First-principles data

With DD-PBE0 on HSE06 geometries, we obtain for interstitial Rh in beta-Si3N4 (P63/m) (charge 0, spin 1/2, about C1 symmetry, nucleus: Rh with 4 N at 2.38 to 2.58 Å and 2 Si at 2.52 to 2.72 Å, part of the defect and with the most spin) a net spin on the atom (in its Voronoi cell) of 0.881 electrons. With PBEsol ΔSCF on HSE06 geometries, we obtain for an O atom (bonded to 2 Si at 1.63 Å with an angle of 139°; 2.1 Å from the defect's centre; 4.7 Å into the amorphous SiO2 from the interface at the N face (000-1) of GaN) at an O vacancy (charge 0; 4.1 Å into the amorphous SiO2 from the interface at the N face (000-1) of GaN) in a stack of GaN capped with SiO2 on its polar surfaces (remark: atoms' shifts narrowly missed their lab check; one small model of the interface) a core-level O 1s binding-energy shift (relative to the mean line inside the amorphous SiO2 without the defect) of -0.23 eV, an initial-state part of the O 1s shift (relative to the mean line inside the amorphous SiO2 without the defect) of 0.07 eV and a final-state (screening) part of the O 1s shift (relative to the mean line inside the amorphous SiO2 without the defect) of -0.30 eV. With r²SCAN molecular dynamics, we obtain for one impact of a neutral 50 eV Ar atom on clean (100) surface of Si0.5Ge0.5 with a p(2×2) arrangement of buckled dimers (incident along the normal, aimed at a point 0.1 Å from the highest atom, which is Ge, on a line that passes 0.09 Å from Ge at the top and 1.84 Å from Ge 1.7 Å below the top, slab at 0 K) (remark: not checked against measurements; the slab is thin for this impact; one trajectory, not a mean) an exit angle of the Ge ejected from the back (from the normal, the lower of its 2 distinct values) of 28 degrees and an exit angle of the Ge ejected from the back (from the normal, the higher of its 2 distinct values) of 49 degrees. With RPBE//r²SCAN+rVV10, we obtain for the etch step (*Si)(*SiF)SiF2 + H2O(g) → (*Si)SiF2(OH) + *SiHF (H2O breaking the Si-Si chain bond; once the site has reacted with 1 F2) on Si(110) surface with each topmost Si atom bonded to one F atom (A_cell = 1.25 nm²) (remark: not checked against measurements) an adsorption energy before reaction (negative if bound) of -0.04 eV, a reaction energy (from the separated reactants to the product) of 0.17 eV and a reaction energy (from the separated reactants to the product, at the best site found) of 0.03 eV. With r²SCAN+rVV10, we obtain for Au_2 cluster on monolayer MoTe2 (lowest-energy geometry found, no chemical reaction with the support) (remark: this method missed its lab check) a binding energy per atom against isolated adatoms (positive if bound) of 0.66 eV, an energy to detach one atom as an isolated adatom of 1.31 eV, an energy per atom relative to the bulk metal of 1.77 eV and a binding energy per atom against free atoms (positive if bound) of 2.05 eV. Calculations on CHCHCCHCH* → CHCHCCHC* + H*, Al/Cu-terminated η2-CuAl(001), axes b < c < a with rev-vdW-DF2 yield a C-H distance in the transition state (breaking bond) of 1.93 Å, a magnitude of the transition state's imaginary frequency (rigid slab) of 656 cm-1, a net Bader charge on the adsorbate in the transition state of -2.82 e and a zero-point correction to the forward barrier of -0.17 eV. Calculations on a C atom (in C3H9O5Si; bonded to 3 H and O; one of 3 alike) of the adsorbed product of the step O-SiMe(OMe)2* + O3 → O-Si(OMe)2(OOOMe)* (earlier: SiMe(OMe)3 binds at O-H and loses OMe as MeOH) on α-cristobalite SiO2(101) surface with 4.9 single silanol groups per nm² (areal coverage of 0.61 per square nanometer) with PBEsol ΔSCF on r²SCAN+rVV10 geometries (remark: not checked against measurements; the product may have lower forms) yield a core-level C 1s binding-energy shift (relative to C bonded to 3 H and O in gaseous SiMe(OMe)3) of 0.19 eV. With B2GP-PLYP-D3(BJ)//ωB97X-D3(BJ), we obtain for gaseous AlMe2(NC4H8) (name: dimethyl(pyrrolidino)aluminium) a vertical ionization energy of 8.07 eV. With DFT (PBEsol), we obtain for randomly distributed In_Al substitutional defects in nickel monoaluminide (NiAl) (#221) (50% of Al sites, equivalent to 25.0 per 100 total lattice sites) a typical distance from Al to the nearest Al of 2.92 Å, a typical distance from Al to the nearest In of 2.96 Å, a typical distance from Al to the nearest Ni of 2.45 Å, a typical distance from In to the nearest In of 2.97 Å, a typical distance from In to the nearest Ni of 2.59 Å and a typical distance from Ni to the nearest Ni of 2.76 Å. Calculations on an O atom (bonded to 1 Ga and 2 Zn; 3.11 Å from the defect) at interstitial H (charge -1; as H on metal; nearest metals Zn at 1.7 Å, Zn at 1.8 Å, Zn at 1.9 Å, Zn at 2.6 Å and Zn at 3.3 Å) in amorphous oxide of Ga and Zn in the atomic ratio 1:2 with r2SCAN meta-GGA (remark: not checked against measurements; a learned potential made the glass; usually not the lowest form at this charge; without the cell's charged background, about 0.2 eV higher per unit of positive charge; with the core hole its sign may differ) yield an initial-state O 1s binding-energy shift (relative to its element's mean in the defect-free film) of -0.64 eV and an initial-state O 1s binding-energy shift (relative to the same atom without the defect) of -0.09 eV. With optB88-vdW//rev-vdW-DF2, we obtain for RuF5* on CsCl-structured RuSi(110), Ru/Si-terminated, precovered with 10.3 H nm⁻² (slab cell with a surface area of 0.97 nm²) (remark: the same calculation in rev-vdW-DF2 missed its lab check on clean surfaces; the layer rearranges into a higher form than its reference, and a lower one may exist; it may split as it lands; an adsorbed state may be short-lived) a change in adsorption energy from the clean surface (positive if weaker) of -0.01 eV. With r2SCAN meta-GGA, we obtain for an O atom (bonded to 2 In and 1 Ga; 3.95 Å from the defect) at interstitial H (charge -1; as a hydroxyl; nearest metals Ga at 2.4 Å, In at 2.5 Å, In at 2.7 Å, In at 2.9 Å and In at 3.0 Å) in amorphous oxide of In and Ga in the atomic ratio 2:1 (remark: not checked against measurements; a learned potential made the glass; the structure isn't a minimum in HSE06; it may ionize in a larger cell; metals trap two of the electrons, and in HSE06 such forms are almost never as stable as charge +1; without the cell's charged background, about 0.2 eV higher per unit of positive charge; with the core hole its sign may differ) an initial-state O 1s binding-energy shift (relative to its element's mean in the defect-free film) of -0.33 eV and an initial-state O 1s binding-energy shift (relative to the same atom without the defect) of 0.15 eV. With rev-vdW-DF2 on r²SCAN+rVV10 geometries, we obtain for one H2O molecule in amorphous-phase As2Se3 (at one supercell's bottleneck, with a closest H–Se contact of 2.15 Å and its centre 2.07 Å from the nearest atom of the empty host) (remark: not checked against measurements; a learned potential made the glass; one of the path's saddles is unconfirmed, so the barrier may be too low; a lower path may be missing) a barrier to permeation (highest point of the easiest path through the glass, relative to the free gas) of 0.41 eV and a barrier to diffusion (highest point of the easiest path through the glass, relative to the lowest site) of 0.88 eV. With r²SCAN+rVV10, we obtain for the ligand transfer F* + HBr → Br* + HF, which hands Br to a top Li atom (originally bonded to 5 F) on LiF(100) (1.18 nm² cell) (remark: the saddle may be that of another motion) a Br-Li distance at the transition state (a bond that the reaction forms) of 2.73 Å, a H-F distance at the transition state (a bond that the reaction forms) of 1.00 Å, a H-Br distance at the transition state (a bond that the reaction breaks) of 1.88 Å, a F-Li distance at the transition state (a bond that the reaction breaks) of 3.42 Å and a lower bound on the transition state's imaginary frequency of 79 cm-1. Calculations on a single W adatom on two layers of pseudomorphic Ta on Mo(110) with DFT (PBEsol) (remark: the same calculation in r2SCAN+rVV10 missed its lab check on metal adatoms; the added element's arrangement is assumed) yield an adsorption energy from the free atom (negative if bound) of -6.757 eV. Calculations on an In atom (bonded to 6 O; 2.63 Å from the defect) at interstitial H (charge -1; as a hydroxyl; nearest metals In at 2.6 Å, In at 2.6 Å, In at 2.7 Å, Zn at 2.9 Å and In at 2.9 Å) in amorphous In-Zn oxide (In:Zn = 5:1) with LAK on r²SCAN geometries (remark: such values missed their lab check, which had only other elements; a learned potential made the glass; it may ionize in a larger cell; metals trap two of the electrons, and in HSE06 such forms are almost never as stable as charge +1; includes a lasting rearrangement of the glass) yield a quadrupole coupling C_Q of ¹¹⁵In of 62 MHz. With rev-vdW-DF2, we obtain for the band of the bend of OH bonded to three La (the higher in wavenumber of 2 such; one mode per cell) at the reacting site before the step O-H* + SiMe3(NMe2) → O-SiMe3* + HNMe2 on hydroxylated hexagonal La2O3(0001), with 10.0 OH per nm² (1.2 nm² cell) (remark: such values missed their lab check in r2SCAN+rVV10; one of several forms of this termination) a harmonic wavenumber of 509 cm-1. With optB88-vdW//rev-vdW-DF2, we obtain for the decomposition of chemisorbed or physisorbed CH3C(CH3)NH to surface-bound CH3C(CH2)NH and H on Hf/N-terminated HfN(100) (remark: the same calculation in rev-vdW-DF2 missed its lab check; the barrier may be far too high, as the path may not begin at the reactant's lowest pose) an activation barrier from the adsorbed reactant of 1.03 eV and an energy of the transition state relative to the gas-phase reactant of -0.96 eV. Calculations on In solute at the Σ5(310)[001] STGB in fcc Rh (solute coverage of one atom per 0.91 nm²) with DFT (PBEsol) (remark: the same calculation in r2SCAN missed its lab check) yield a segregation energy from a substitutional site in bulk Rh (negative if bound) (most stable site) of -0.77 eV. Calculations on a Zr-site vacancy in zircon (ZrSiO4) (M_tot = 2 μ_B at q = +2, M_tot = 1 μ_B at q = +1) with HSE06 hybrid DFT (remark: the carrier changes its orbital on the way; a real capture probably passes through an excited state; from an extrapolated curve; such barriers missed their lab check, and real ones can be far lower) yield a classical capture barrier from the configuration-coordinate curves (hole capture at charge +1) of 0.03 eV. With B3LYP-D4/C-PCM, we obtain for the 1st TS of In-P scission in InP wet etching (etchant HF, water solvent, cluster model InCl2(H2O)-PH2) (3 further explicit waters, etchant at 1 mol/L, a path on which the metal first binds the new group; at this point: H transfer) a In-P distance (bond to the leaving group) of 2.583 Å and a magnitude of the imaginary frequency of 678 cm-1. Calculations on the bimolecular gas-phase exchange ScH2Cl + BH3 → ScH3 + BH2Cl with collision-limit rate theory on ωB97M-V//ωB97X-D3(BJ) (remark: not checked against measurements; no saddle was found, and the real rate may be far lower; the pair may be trapped as a complex) yield a log10 of an upper bound on the rate constant in cm³ molecule⁻¹ s⁻¹ (100 °C, high-pressure limit) of -27.5, a log10 of an upper bound on the rate constant in cm³ molecule⁻¹ s⁻¹ (200 °C, high-pressure limit) of -23.6, a log10 of an upper bound on the rate constant in cm³ molecule⁻¹ s⁻¹ (300 °C, high-pressure limit) of -21.1 and a log10 of an upper bound on the rate constant in cm³ molecule⁻¹ s⁻¹ (400 °C, high-pressure limit) of -19.3. With r²SCAN-D4//ωB97X-D3(BJ), we obtain for the gas-phase dissociative ionization e⁻ + Co(CO)2(NO)(py) → Co(CO)2(py) + NO⁺ + 2 e⁻ (py: pyridine) (remark: not checked against measurements) a thermochemical threshold energy at 0 K of 12.10 eV. With LAK on r²SCAN geometries, we obtain for an O atom (bonded to 1 In and 2 Ga at 1.86 to 2.09 Å) (the higher in coupling of 2 such) in amorphous oxide of In and Ga in the atomic ratio 1:2 (quenched sample no. 8, free of defects) (remark: such values missed their lab check; a learned potential made the glass) a quadrupole coupling C_Q of ¹⁷O of 4.45 MHz.